First-principles data

PBEsol gives interfacial diffusion of H at the Cu(111)/β-Si3N4(0001) coincidence interface (9:1 supercell match, relative rotation 0°, with the strain (-0.3% and -0.3%) applied to Si3N4) (remark: the same calculation in r2SCAN missed its lab check; an idealized interface) an activation energy for diffusion along [-101] (including any defect formation energy) of 0.70 eV, an activation energy for diffusion along [1-21] (including any defect formation energy) of 0.70 eV, an activation energy in the easiest direction minus the bulk value of 0.29 eV and a Qgb − Qv + E_seg (minimum over directions, E_seg < 0 for segregation) of -0.09 eV.

PBEsol ΔSCF on r²SCAN+rVV10 geometries gives a Si atom (bonded to 2 H, and to 4 Mo of the surface) of intact adsorbed SiH2 on clean Mo(110) surface (adsorbed at an areal density of 0.89/nm²) (remark: its lab check passed, but had no case like this; at best metastable, as a reacted form is lower) a binding energy of the Si 2p3/2 photoemission line (zero at the Fermi level, calibrated using one measured line) of 99.28 eV.

rev-vdW-DF2 gives the NH3* → NH2* + H* step on the (0001) facet of Ru precovered with 1.3 hfac per nm² (1.59 nm² cell, hfac: hexafluoroacetylacetonate) (remark: not checked against measurements) a reaction energy at infinite separation of the adsorbed species of 0.24 eV.

r²SCAN+rVV10 predicts that antipolar orthorhombic (Pbca) HfO2 with Ca on 6.25% of the cation sites and Ta on 12.5% of the cation sites (stress-free, one quasi-random Hf26Ta4Ca2O64 cell) has an average Bader charge per Ta atom of 3.03 e, an average Bader charge per Hf atom of 2.73 e, an average Bader charge per Ca atom of 1.58 e and an average Bader charge per O atom of -1.35 e.

PBEsol ΔSCF on r²SCAN+rVV10 geometries predicts that a Hf atom (bonded to 4 O, and to 2 O of the surface) of intact adsorbed Hf(OtBu)4 on amorphous Al2O3 with 7.2 OH per nm² (coverage 0.45 per nm²) (remark: not checked against measurements; one small patch, and a learned potential made the glass; the surface is metastable, as it has a lower form; partly dissociated, with a bond stretched by over 18%; a bond of the surface opens; less sure for a transition metal in a compound) has a core-level Hf 4f7/2 binding-energy shift (relative to Hf bonded to 4 O in gaseous Hf(OtBu)4) of 0.37 eV.

r²SCAN+rVV10 gives a vacuum-separated HfO2 (100) slab containing 6 cation planes and constructed from the non-centrosymmetric orthorhombic structure (space group Pca2_1) (polarization along c, 1×2 supercell, unpassivated, 1 Ti on Hf sites per 51 Å², in the central layers) (remark: not checked against measurements; the doped film is only metastable) a mean Δ bond vector, doped vs undoped, cation layer 1 from the surface, symmetrized over both faces of 0.04 Å, a mean Δ bond vector, doped vs undoped, cation layer 2 from the surface, symmetrized over both faces of 0.08 Å and a mean Δ bond vector, doped vs undoped, cation layer 3 from the surface, symmetrized over both faces of 0.11 Å.

HISS gives interstitial O near the interface of Al2O3 on Al0.25Ga0.75N(0001) (0.5 Å into the Al0.25Ga0.75N from interface 1, the Ga face, (0001), of Al0.25Ga0.75N against Al2O3, bonded to 1 Al + 3 Ga at charge +2, bonded to 1 Al + 2 Ga at charge -2) (remark: one site in one model; includes a wider rearrangement of the stack; the defect moves or rebonds away from this site; the same calculation in HSE06 missed its lab check) an E(+2/+1) − EV, with EV of Al0.25Ga0.75N of 1.19 eV and an E(+1/0) − EV, with EV of Al0.25Ga0.75N of 1.79 eV.

r²SCAN+rVV10 predicts that (Ca, W)-codoped t-ZrO2 (P42/nmc) with dopants on 3.12% and 3.12% of cation sites, respectively (fully relaxed, single Zr30CaWO64 SQS) (remark: not checked against measurements) has a bulk modulus (Voigt–Reuss–Hill average) of 153 GPa and a shear modulus G (VRH) of 51 GPa.